Formula  Symmetry  Case  Theory  Remark  Result  expt.
Mg1 O3 Ti1  Pm-3m, #221  -  DFT-PBEsol  -  density 3.631 g/cm³; mean distance to the nearest neighbour 2.058 Å; lattice constant a 3.802 Å; mean distance from the Mg site to its 12 nearest neighbours 2.688 Å  Mg1 O3 Ti1 (R-3): density 3.85 g/cm³
Ag1 H2 Li1  Pmn21, #31  -  DFT-PBE  -  calculated band gap 1.8 eV  -
wurtzite InP  P63mc, #186  -  PET-OMat-S+D3(BJ) (machine-learned potential)  -  shear modulus (Hill average) 31.09 GPa; Young's modulus (Hill average) 80.19 GPa; elastic constant C11 107.6 GPa; elastic constant C12 48.29 GPa; elastic constant C13 32.87 GPa; elastic constant C33 129.1 GPa  InP (F-43m): shear modulus 34 GPa, Young's modulus 89 GPa
Zn7S4Se3  R3m  +1.6% biaxial strain in the (0001) plane  DFT-PBEsol  -  volume 21 Å³/atom  -
Te4 Ti1 Zr1  -  sheet, -3% biaxial strain in its plane  DFT-PBEsol  -  energy relative to the unstrained cell 15.10 meV/atom; mean in-plane stress, positive in tension -1.791 N/m  -
Al4As3Sb  R3m  at 8 GPa  r2SCANh  -  calculated band gap 1.1 eV  -
S1 Se3 Sn2  P-3m1, #164  at 1 GPa  r2SCAN+D3(BJ)  -  volume 25 Å³/atom  -
Al2 Co1 Cu1  P4/mmm, #123  -  DFT-PBEsol  -  formation energy -0.4 eV/atom  -
C1 Ge5 Si6  Cm, #8  +1.8% shear strain between [001] and [010]  HSEsol  -  calculated smallest direct gap 0.963 eV  -
IrCoNiSi6  I4mm  -  RPBE  -  calculated band gap 0.0 eV  -
Bi1 Nb1 O6 Sn2  Amm2, #38  -  AM05  doubtful  hole mass (harmonic mean over directions) 0.833 m_e  -
2H-GaS  -  +1.5% biaxial strain in the (0001) plane  PBE+D3(BJ)  without LO-TO splitting  highest zone-center phonon 348 cm-1  unstrained GaS (β, P63/mmc): highest zone-centre phonon 357.6 cm⁻¹ (298 K, A1g mode, Raman)
In1 N2 Sc1  Pmm2, #25  -0.75% biaxial strain in the (001) plane  MACE-MPA-0 (machine-learned potential)  -  energy relative to the unstrained cell 1.637 meV/atom; mean in-plane stress, positive in tension -2.903 GPa  -
Co1 Ni2 Pd1  P3m1, #156  -  DFT-PBEsol  -  magnetic moment 0.9 μB/atom  -
Ga2 In3 P5  R3m, #160  -3% biaxial strain in the (0001) plane  DFT (LDA)  -  calculated band gap 0.6 eV  -
Al3PAs2  Imm2  -  DFT-PBE  -  bulk modulus 72 GPa  -